crystal  symmetry  theory  result  lab value
rock-salt MgO  -  DFT-r2SCAN  electronic permittivity 3.00; lowest optical vibration 399 cm⁻¹; highest vibration at Γ, with the longitudinal shift 719 cm⁻¹; polar coupling factor 1/ε∞ − 1/ε0 0.231  electronic permittivity = 2.95 (NaCl type, infrared reflectivity oscillator fit)
Na2SnSe3  Cc  DFT-r2SCAN  electronic permittivity 4.52  -
rhombohedral CdZr(BO3)2  R-3, no. 148  DFT-r2SCAN  electronic permittivity 3.63; lowest optical vibration at Γ 134 cm⁻¹; highest vibration at Γ, with the longitudinal shift 1383 cm⁻¹  -
monoclinic Pb(BF4)F  Cm, no. 8  DFT-r2SCAN  electronic permittivity 2.44; lowest optical vibration at Γ 65 cm⁻¹; highest vibration at Γ, with the longitudinal shift 1160 cm⁻¹; mean frequency of the polar vibrations 77 cm⁻¹  -
YAgCdP2  P3m1  DFT-r2SCAN  electronic permittivity 13.67  -
monoclinic Hg2Sb3Br  C2/c, no. 15  DFT-r2SCAN  electronic permittivity 13.03  -
SmVO4  I41/a  DFT-r2SCAN  electronic permittivity 4.56; lowest optical vibration 116 cm⁻¹; highest vibration at Γ, with the longitudinal shift 920 cm⁻¹; width of negative permittivity between 770 and 1250 cm⁻¹ 113 cm⁻¹  -
tetragonal SrPr2Sc2O7  I4/mmm, no. 139  DFT-r2SCAN  electronic permittivity 4.36; lowest optical vibration -29 cm⁻¹; highest vibration at Γ, with the longitudinal shift 734 cm⁻¹; largest principal refractive index 2.11; largest principal Born charge of Sc 4.02 e  -
tetragonal Li2TiP2  I-42d, no. 122  DFT-r2SCAN  electronic permittivity 10.09  -
triclinic Pb5Re2O12  P-1, no. 2  DFT-r2SCAN  electronic permittivity 4.44  -
tetragonal CaBiO2Br  I4mm, no. 107  DFT-r2SCAN  electronic permittivity 4.46; lowest optical vibration at Γ 58 cm⁻¹; highest vibration at Γ, with the longitudinal shift 536 cm⁻¹; mean frequency of the polar vibrations 78 cm⁻¹  -
rhombohedral LiBiSe2  R-3m, no. 166  DFT-PBEsol  electronic permittivity 12.78; lowest optical vibration at Γ 69 cm⁻¹; highest vibration at Γ, with the longitudinal shift 288 cm⁻¹; mean frequency of the polar vibrations 75 cm⁻¹  -
trigonal Li2GeTe2  P-3m1, no. 164  DFT-r2SCAN  electronic permittivity 13.64  -
orthorhombic Ba4Ti3O10  Fmm2, no. 42  DFT-r2SCAN  electronic permittivity 4.99; lowest optical vibration at Γ 64 cm⁻¹; highest vibration at Γ, with the longitudinal shift 675 cm⁻¹  -
hexagonal CsYO2  P63/mmc, no. 194  DFT-r2SCAN  electronic permittivity 3.82; lowest optical vibration at Γ 45 cm⁻¹; highest vibration at Γ, with the longitudinal shift 499 cm⁻¹  -
triclinic Li3Ca2Cl7  P-1, no. 2  DFT-r2SCAN  electronic permittivity 2.71  -
orthorhombic NaOH·2H2O  Amm2, no. 38  DFT-r2SCAN  electronic permittivity 2.25  -
monoclinic Sn2GeBr6  C2/m, no. 12  DFT-r2SCAN  electronic permittivity 6.09  -
ζ-V2O5  -  DFT-r2SCAN  electronic permittivity 5.11  V2O5 (Pmmn): electronic permittivity = 4
Cs3AlF6  Fm-3m  DFT-HSE06  electronic permittivity 2.14; lowest optical vibration at Γ -39 cm⁻¹; highest vibration at Γ, with the longitudinal shift 611 cm⁻¹  -
NaLiCu2O4  P-1  DFT-PBEsol  electronic permittivity 6.59; lowest optical vibration at Γ 117 cm⁻¹; highest vibration at Γ, with the longitudinal shift 703 cm⁻¹; frequency of Li in step with its own copies 252 cm⁻¹  -
Na3SbSeS3  R3m  DFT-PBEsol  electronic permittivity 5.36; lowest optical vibration at Γ 58 cm⁻¹; highest vibration at Γ, with the longitudinal shift 384 cm⁻¹; frequency of Na in step with its own copies 129 cm⁻¹  -
monoclinic PbTeO3  P21/c, no. 14  DFT-r2SCAN  electronic permittivity 4.90  -
orthorhombic CdCl  Immm, no. 71  DFT-r2SCAN  electronic permittivity 4.28  -
trigonal LiBF4  P3121, no. 152  DFT-r2SCAN  electronic permittivity 1.68; lowest optical vibration 32 cm⁻¹; highest vibration at Γ, with the longitudinal shift 1161 cm⁻¹; polar coupling factor 1/ε∞ − 1/ε0 0.320  -
orthorhombic KVO3  Pbcm, no. 57  DFT-r2SCAN  electronic permittivity 3.15; lowest optical vibration 43 cm⁻¹; highest vibration at Γ, with the longitudinal shift 1017 cm⁻¹; width of negative permittivity between 770 and 1250 cm⁻¹ 0 cm⁻¹  -
tetragonal Zr3SiO8  I-42m, no. 121  DFT-r2SCAN  electronic permittivity 4.62; lowest optical vibration at Γ 131 cm⁻¹; highest vibration at Γ, with the longitudinal shift 926 cm⁻¹; mean frequency of the polar vibrations 201 cm⁻¹  -
rhombohedral Zn3Si2S3  R3m, no. 160  DFT-r2SCAN  electronic permittivity 7.90; lowest optical vibration at Γ 54 cm⁻¹; highest vibration at Γ, with the longitudinal shift 528 cm⁻¹; polar coupling factor 1/ε∞ − 1/ε0 0.0489  -
Na3AlF6  R-3  DFT-r2SCAN  electronic permittivity 1.78  -
Cs2KSc3Hf2S10  Cm  DFT-r2SCAN  electronic permittivity 5.10  -
HgGaBSe4  Pc  DFT-r2SCAN  electronic permittivity 7.88  -
C2HN3  Cmc21  DFT-r2SCAN  electronic permittivity 4.55; lowest optical vibration at Γ 410 cm⁻¹; highest vibration at Γ, with the longitudinal shift 3335 cm⁻¹; mean frequency of the polar vibrations 689 cm⁻¹  -